Simulation summary

We ran r²SCAN on CaLaY2S4 [No. 10] and found that its CIELAB lightness L* is 70, its CIE a* is 6, its CIELAB b* is 45 and its CIELAB chroma C* is 46. We ran r²SCAN on Zr6GaC4 [No. 63] and found that its Zr 4d electron count per atom (filled states) is 2.8, its Ga 4s electron count per atom (filled states) is 1.2, its occupied Ga 4s band center relative to the Fermi level is -6.50 eV, its Ga 4p electron count per atom (filled states) is 2.5, its occupied Ga 4p band center relative to the Fermi level is -1.87 eV and its C 2p electron count per atom (filled states) is 3.3. We ran r²SCAN on SrPtZn6 [P4/mmm] and found that its CIELAB lightness L* is 89, its CIE a* is 0.00, its CIELAB b* is 10 and its CIELAB chroma C* is 10. When La3Pd3Ge [No. 44] is calculated with r²SCAN, the C11 is 104 GPa, the C12 is 54.9 GPa, the C13 is 57.0 GPa, the C22 is 105 GPa, the C23 is 67.9 GPa and the C33 is 85.3 GPa. When BaPdIn2Sn [No. 107] is calculated with r²SCAN, the Re(ε) at 633 nm is -2.4 and the imaginary part of the dielectric function at 633 nm is 22. We ran r²SCAN on Na2Cr2AsSe6 [No. 12] and found that its DOS-weighted average of E − E_VBM over occupied Se 4p states is -2.57 eV. We ran r²SCAN on Ba8In2Si [No. 12] and found that its bulk modulus is 16 GPa. When Rh4Pd5Ge4 [No. 87] is calculated with r²SCAN, the atomic volume is 14.7 A^3/atom. When Sc2ZrCo3 [No. 164] is calculated with r²SCAN, the maximum ρλ over the transport axes is 16.8 ×10⁻¹⁶ Ω m² and the current spin polarization is 47 %. We ran r²SCAN on SrY3Ru [Pmma] and found that its calculated energy band gap is 0.00 eV. We ran r2SCAN+rVV10 on Y2Bi [No. 129] and found that its CIELAB lightness L* is 68, its CIE a* is 0.00, its CIELAB b* is 0.00 and its CIELAB chroma C* is 0.00. When MgPbAt4 [No. 12] is calculated with r2SCAN+rVV10, the electron effective mass m* is 0.31 mₑ. When C10H14CoN4O8 [P-1] is calculated with r2SCAN+rVV10, the electric field gradient Vzz at Co is -18.0 ×10²¹ V/m², the EFG asymmetry (Co) is 0.36, the absolute value of eQV_zz/h at the cobalt nucleus is 183 MHz and the frequency of the uppermost Co NQR line is 38.7 MHz. We ran r²SCAN on SrMgAu2Sn [I-4m2] and found that its calculated SOC-corrected band gap is 0.00 eV. We ran r²SCAN on CrMnRuSn [F-43m] and found that its λ_dip (reflectance) is 460 nm and its reflectivity at the dip is 40 %. When NaAgZnCl4 [No. 74] is calculated with r²SCAN, the average partial charge on sodium by Bader partitioning is 0.88 e, the average partial charge on silver by Bader partitioning is 0.63 e, the average partial charge on zinc by Bader partitioning is 1.20 e and the average partial charge on chlorine by Bader partitioning is -0.68 e.